Simulation summary

| compound | symmetry | system | theory | result |
|---|---|---|---|---|
| Hf₂Zr₂CN | Cmmm, No. 65 | O dopant on a N site, 1/4 substitution | GGA-PBEsol | density of states within about 0.4 eV of the Fermi energy 0.528 states/eV per atom |
| Ir₆CoGa₅ | Immm, No. 71 | neutral Ga-site vacancy (site 2 of 3), 24-site supercell | OFR2 | density of states within about 0.4 eV of the Fermi energy 0.483 states/eV per atom; spin polarisation of the electronic states near the Fermi level -8.99 %; M_tot per cell 3.985 Bohr magnetons; highest spin magnetic moment among all atomic sites 1.672 Bohr magnetons |